First-principles data

triclinic AgIn2Te3I [No. 1], neutral In vacancy (next to 4 Te), 28-atom cell, μ_i = μ_i(pure element) | MACE-MPA-0 (machine-learned potential) | ΔE_f: 2.15 eV
monoclinic CaAg6Al6 [No. 12], neutral Ag vacancy (site 2 of 3), 26-atom cell, μ_i = μ_i(pure element) | DFT (LDA) (remark: doubtful: it includes the strain energy of another functional's geometry) | ΔE_f: 1.11 eV
cubic PuIr2 [No. 227], neutral Ir antisite on the Pu site, plutonium-rich, 24 atoms/cell | DFT-r2SCAN (remark: doubtful: it includes the strain energy of another functional's geometry) | ΔE_f: 3.87 eV
Hf12ZrAl3 [P4/mmm], neutral Al-on-Hf antisite (site 2 of 5), 32-atom cell, from the pure elements | AM05 (remark: doubtful: it includes the strain energy of another functional's geometry) | ΔE_f: -0.21 eV
YScAlN3 [P3m1], neutral Y vacancy (site 2 of 2), 48-atom cell, from the pure elements | DFT-HSE06 (remark: doubtful: it includes the strain energy of another functional's geometry) | ΔE_f: 9.85 eV
triclinic InGaB2As4 [No. 1], neutral Ga antisite on the As site (next to 3 B), 32-atom cell, μ_i = μ_i(pure element) | DFT (LDA) (remark: doubtful: it includes the strain energy of another functional's geometry) | ΔE_f: 1.20 eV
tetragonal In3GaP4 [No. 115], neutral In vacancy (site 1 of 2), 32-atom cell, μ_i = μ_i(pure element) | PET-MAD-S 1.6 (machine-learned potential) | ΔE_f: 4.40 eV
tetragonal CeNiB4 [No. 139], neutral Ni vacancy, 24-atom cell, μ_i = μ_i(pure element) | N12 (remark: doubtful: it includes the strain energy of another functional's geometry) | ΔE_f: 2.88 eV